Simulation summary

ordered MgPt2Al0.5Ga1.5 in C2/c | PBEsol | density of electronic states g(E) within roughly 0.4 eV on either side of the Fermi level: 0.338 states/eV per atom | ΔE vs. Fmm2 order: -0.976 meV per atom
Fe5Ga3 in Cmmm | rMS-RPBEl (remark: doubtful: it includes the strain energy of another functional's geometry) | enthalpy of formation: -0.08 eV per atom
TiNi2Si6 in P-3m1, -1% biaxial strain in the (0001) plane | r²SCAN | density of electronic states g(E) within roughly 0.2 eV on either side of the Fermi level: 0.349 states/eV per atom | strain energy: 3.021 meV per atom | direction-averaged in-plane stress σ_ip (positive for tension): -3.423 GPa
WO3 in Pbcn, -3% biaxial strain in the (001) plane, other dimensions held | PBEsol | calculated electronic band gap: 1.58 eV; vs observed: unstrained WO3 (P21/c): band gap = 2.76 eV